Calculated properties

alpha-quartz SiO2 (space group P3221), Ga on Si's site next to Ga on Si's site, in its lowest form at each charge / r²SCAN (remark: the supercell may bias an open shell's anisotropy; not checked against measurements) / formation energy shift per percent of tensile biaxial (001) strain, q = -1, at E_F = E_V -87 meV/% / rate of change of the formation energy with uniaxial-stress tensile strain along [100], q = -1, Fermi energy at the valence band edge, lowest value over orientations -55 meV/% / formation energy change per unit tensile strain under [100] uniaxial stress, highest value over orientations, q = -1, E_F at the valence band maximum -25 meV/%
MgO (space group Fm-3m), N on O's site next to Sc on Mg's site, in its lowest form at each charge / HSE (remark: the supercell may bias an open shell's anisotropy; not checked against measurements) / lowest (most negative or least positive) strain derivative of the formation energy among defect orientations, (001) biaxial tension, charge state +1, Fermi level at the valence band maximum -110 meV/% / upper bound over defect orientations of the formation energy change per unit tensile biaxial strain in the (001) plane, charge +1, Fermi level at VBM -96 meV/% / rate of change of the formation energy with uniaxial-stress tensile strain along [110], q = +1, Fermi energy at the valence band edge, lowest value over orientations -79 meV/% / formation energy change per unit tensile strain under [110] uniaxial stress, highest value over orientations, q = +1, E_F at the valence band maximum -12 meV/%
tetragonal rutile SnO2, aluminum atom occupying a tin lattice site neighboring a tantalum atom occupying a tin lattice site (Al_Sn–Ta_Sn), most favourable atomic arrangement for each defect charge / HSEsol (remark: the supercell may bias an open shell's anisotropy; not checked against measurements) / formation energy shift per percent of tensile biaxial (001) strain, q = +1, at E_F = E_V 95 meV/% / ∂E_form/∂ε for [100] uniaxial loading with free lateral relaxation, tensile strain positive, charge +1, Fermi energy at the VBM 19 meV/%
monoclinic HfO2 (space group P2_1/c, No. 14), lanthanum atom occupying a hafnium lattice site neighboring an interstitial hydrogen atom (La_Hf–H_i), most favourable atomic arrangement for each defect charge / HSE (remark: the supercell may bias an open shell's anisotropy; not checked against measurements) / formation energy shift per percent of tensile biaxial (001) strain, q = +1, at E_F = E_V -242 meV/% / ∂E_form/∂ε for [100] uniaxial loading with free lateral relaxation, tensile strain positive, charge +1, Fermi energy at the VBM -23 meV/%
beta-Ga2O3, lithium atom occupying a gallium lattice site neighboring a zinc atom occupying a gallium lattice site (Li_Ga–Zn_Ga), most favourable atomic arrangement for each defect charge / DD-r²SCAN (remark: the supercell may bias an open shell's anisotropy; not checked against measurements) / formation energy sensitivity to equibiaxial tensile strain in the (001) plane for the defect with charge 0, ∂E_form/∂ε -248 meV/% / dE_f/dε (uniaxial stress ∥ [100], tensile ε > 0, q = 0) -163 meV/%
rutile GeO2 (space group P42/mnm), Ta on Ge's site, in its lowest form at each charge / DD-r²SCAN (remark: the supercell may bias an open shell's anisotropy; not checked against measurements) / formation energy sensitivity to equibiaxial tensile strain in the (001) plane for the defect with charge 0, ∂E_form/∂ε -99 meV/% / dE_f/dε (uniaxial stress ∥ [100], tensile ε > 0, q = 0) -26 meV/%
HfSiO4 (space group I41/amd), P on Si's site next to Ti on Hf's site, in its lowest form at each charge / DD-r²SCAN (remark: the supercell may bias an open shell's anisotropy; not checked against measurements) / formation energy shift per percent of tensile biaxial (001) strain, q = -1, at E_F = E_V -80 meV/% / rate of change of the formation energy with uniaxial-stress tensile strain along [100], q = -1, Fermi energy at the valence band edge, lowest value over orientations -45 meV/% / formation energy change per unit tensile strain under [100] uniaxial stress, highest value over orientations, q = -1, E_F at the valence band maximum -30 meV/%
Cu2O (space group Pn-3m, No. 224), sodium atom occupying a copper lattice site neighboring a zinc atom occupying a copper lattice site (Na_Cu–Zn_Cu), most favourable atomic arrangement for each defect charge / HSE (remark: the supercell may bias an open shell's anisotropy; not checked against measurements) / lower bound over defect orientations of the formation energy change per unit tensile biaxial strain in the (001) plane, defect charge 0 -22 meV/% / maximum dE_f/dε over defect orientations for biaxial tensile strain in the (001) plane, charge state 0 -16 meV/% / lowest slope of formation energy vs. tensile strain among defect orientations, uniaxial stress along [110], charge 0 -15 meV/% / dE_f/dε for uniaxial stress ∥ [110] (ε > 0 in tension, q = 0, max. over orientations) 0 meV/%
α-Al2O3, carbon atom occupying an oxygen lattice site neighboring an interstitial copper atom (C_O–Cu_i), most favourable atomic arrangement for each defect charge / r²SCAN (remark: the supercell may bias an open shell's anisotropy; not checked against measurements) / formation energy sensitivity to equibiaxial tensile strain in the (001) plane for the defect with charge 0, ∂E_form/∂ε -278 meV/% / lowest slope of formation energy vs. tensile strain among defect orientations, uniaxial stress along [100], charge 0 -116 meV/% / dE_f/dε for uniaxial stress ∥ [100] (ε > 0 in tension, q = 0, max. over orientations) -72 meV/%